Computed values

Within r²SCAN, ScRhO3 (Pnma) is found to have an E_f of -2.35 eV per atom.
Y2WRu5B2 (P4/mbm, tetragonal) was studied in r²SCAN, where its Drude plasma frequency equals 3.40 eV, its r.m.s. Fermi speed equals 3.50 ×10⁵ m/s, its resistivity–mean free path product (ρλ) equals 16.5 ×10⁻¹⁶ Ω m², its plasma frequency along the direction where it is lowest equals 2.79 eV, its maximum plasma frequency equals 4.37 eV and its resistivity scaling figure of merit ρλ for the best axis equals 10.2 ×10⁻¹⁶ Ω m².
Y2Pd9Cu (P4/mmm, tetragonal) was studied in r²SCAN, where its DOS(EF) equals 0.90 per eV per atom.
LiTaO3 (P213) was studied in r²SCAN, where its non-SOC r2SCAN band gap equals 4.11 eV. When LiTaO3 (R3c) is measured, the band gap is 4.8 eV.
Within r2SCAN+rVV10, Cs4Y3NpTe8 (R-3m, rhombohedral) is found to have a mean atomic volume of 39.5 Å³/atom.
Within r²SCAN, ZrNi2Ga3 (P6/mmm, hexagonal) is found to have a modulus of rigidity (G) of 86.5 GPa, a Young's modulus E of 219 GPa, a Poisson's coefficient ν of 0.26, a crystallographic density Dx of 8.05 g/cm³, a B of 153 GPa and an AU of 0.09.
V5Cr4Ni (P4/mmm) was studied in r²SCAN, where its Ni local moment equals -0.39 Bohr magnetons.
perovskite-type YRh3B was studied in r²SCAN, where its shortest Rh–B bond length equals 2.09 angstrom and its shortest Y–Rh bond length equals 2.95 angstrom.
Li4MnV3O8 (C2/m, monoclinic) was studied in r2SCAN+U, where its Mn local moment equals 3.31 Bohr magnetons.
Within r²SCAN, Nb2Co2GaSb (I-42d) is found to have a mean atomic volume of 16.4 Å³/atom.
Cs3Pb2F7 (I4/mmm, tetragonal) was studied in r²SCAN, where its conduction-band density-of-states effective mass equals 0.95 mₑ, its conduction-band effective DOS at 300 K equals 2.3e+19 cm⁻³, its energy separation to the next conduction band equals 0.00 eV, its hole effective mass equals 0.62 mₑ, its density-of-states mass md* for holes equals 1.3 mₑ and its hole effective density of states (Nv) at 300 K equals 3.5e+19 cm⁻³.
Within r²SCAN, Sc4Rh3Al16 (P4/mmm) is found to have an interband contribution to ε2 at 3 eV of 15 and an interband contribution to ε2 at 5 eV of 9.6.